Calculated properties

PET-OMAD-S (machine-learned potential) gives a (101)-oriented intermetallic Ca2Ag surface (I4/mcm) (d_slab = 12.2 Å) a surface energy of 0.5 J/m².
r2SCAN+SOC gives the (111) surface of Hf6Al2N (Fm-3m) (5.0 Å film) (remark: doubtful: it includes the strain energy of another functional's geometry) a surface energy of 1.9 J/m².
HSE06 predicts that a (11-20)-oriented ordered Hg0.25Zn0.75Se surface (P3m1) (d_slab = 4.1 Å) has a surface energy of 0.2 J/m².
HISS predicts that the (101) surface of YScAs (P4/nmm) (14.4 Å film) (remark: doubtful: it includes the strain energy of another functional's geometry) has a surface energy of 1.7 J/m².
r2SCAN+SOC gives a (010)-oriented intermetallic Sr2PdAuIn4 surface (Amm2) (d_slab = 9.1 Å) (remark: doubtful: it includes the strain energy of another functional's geometry) a surface energy of 0.9 J/m².
EAM (force field) gives a (010)-oriented intermetallic PtNiCu6 surface (C2/m) (d_slab = 9.1 Å) a surface energy of 1.9 J/m².
r2SCAN+rVV10 predicts that the (001) surface of Ti5C4O (Immm) (15.2 Å film) has a surface energy of 3.9 J/m².
PET-OMat-S (machine-learned potential) predicts that a (101)-oriented intermetallic CaPd4Sn2 surface (I4/mcm) (d_slab = 5.8 Å) has a surface energy of 0.9 J/m².
r²SCAN gives a (11-20)-oriented Ta4C2N surface (R-3m) (d_slab = 4.7 Å) a surface energy of 3.2 J/m².
WC predicts that the (010) surface of ScBiSe3 (P21/m) (3.9 Å film) (remark: doubtful: it includes the strain energy of another functional's geometry) has a surface energy of 0.4 J/m².
PBEsol predicts that a (010)-oriented Ga2SSeTe surface (Cm) (d_slab = 7.8 Å) has a surface energy of 0.3 J/m².
PET-MAD-S 1.6 (machine-learned potential) predicts that a (11-20)-oriented intermetallic AgZn2Ga surface (R3m) (d_slab = 5.8 Å) has a surface energy of 0.8 J/m².
LDA predicts that the (101) surface of Sc5Pd4Au (P4/mmm) (12.8 Å film) (remark: doubtful: it includes the strain energy of another functional's geometry) has a surface energy of 2.0 J/m².
PBEsol predicts that a (010)-oriented surface of vanadium hafnium niobium carbide (VHf2NbC4) (C2/m) (d_slab = 7.9 Å) has a surface energy of 3.4 J/m².
MEAM (force field) predicts that a (10-11)-oriented intermetallic W4Ni9 surface (R-3m) (d_slab = 3.9 Å) has a surface energy of 1.1 J/m².
PBEsol gives a (001)-oriented intermetallic Au2SnBi surface (Pmmn) (d_slab = 7.8 Å) a surface energy of 0.5 J/m².
SG4 gives a (100)-oriented intermetallic TaPt2Ni surface (Pmmn) (d_slab = 8.8 Å) (remark: doubtful: it includes the strain energy of another functional's geometry) a surface energy of 2.4 J/m².
LDA gives the (110) surface of CoPtNi2Al4 (P4mm) (10.2 Å film) (remark: doubtful: it includes the strain energy of another functional's geometry) a surface energy of 2.1 J/m².
PBEsol predicts that the (311) surface of Pt (Fm-3m) (9.5 Å film) has a surface energy of 2.2 J/m². When Pt (Fm-3m) is measured, the mean surface energy is 2.28 J/m² (at the melting point).
r2SCAN+D3(BJ) predicts that the (11-20) surface of MgCuAs (P3m1) (4.1 Å film) has a surface energy of 1.0 J/m².
PBEsol gives a (110)-oriented intermetallic Fe2Co2Ni surface (I4mm) (d_slab = 5.2 Å) a surface energy of 2.8 J/m².
PET-OMAD-S (machine-learned potential) predicts that a (10-11)-oriented Sn4SbP2 surface (R-3m) (d_slab = 10.5 Å) has a surface energy of 0.5 J/m².
r2SCAN+D3(BJ) predicts that the (110) surface of CrB-type YGe (Cmcm) (7.9 Å film) has a surface energy of 1.9 J/m².
SCAN+rVV10 gives a (010)-oriented SnGeBi2Se5 surface (Cm) (d_slab = 8.7 Å) (remark: doubtful: it includes the strain energy of another functional's geometry) a surface energy of 0.3 J/m².
HISS+SOC gives the (001) surface of BiAlO3 (Pcca) (4.9 Å film) (remark: doubtful: it includes the strain energy of another functional's geometry) a surface energy of 1.1 J/m².
r²SCAN gives the (001) surface of TiV2Si6 (C222) (19.1 Å film) a surface energy of 2.3 J/m².
HISS predicts that a (100)-oriented intermetallic TiCoSn surface (Pnma) (d_slab = 12.4 Å) (remark: doubtful: it includes the strain energy of another functional's geometry) has a surface energy of 1.7 J/m².
r2SCAN+SOC predicts that the (11-20) surface of CaYCu2Ge2 (P-3m1) (6.3 Å film) (remark: doubtful: it includes the strain energy of another functional's geometry) has a surface energy of 1.4 J/m².
r²SCAN predicts that a (001)-oriented strontium molybdate surface (P21/c) (d_slab = 7.0 Å) has a surface energy of 0.4 J/m².
r2SCAN+rVV10 predicts that a (10-10)-oriented surface of manganese copper germanide (Mn3Cu4Ge2) (P-62m) (d_slab = 17.9 Å) (remark: doubtful: it includes the strain energy of another functional's geometry) has a surface energy of 1.5 J/m².
r²SCAN gives the (11-20) surface of GaAl5 (P-6m2) (4.3 Å film) a surface energy of 1.0 J/m².
MACE-MPA-0 (machine-learned potential) gives a (010)-oriented surface of lead tin sulfide (PbSnS2) (C2/m) (d_slab = 8.2 Å) (remark: doubtful: the cells may differ in a second way, such as a distortion that only some of them made, so their differences needn't come from the stated change) a surface energy of 0.1 J/m².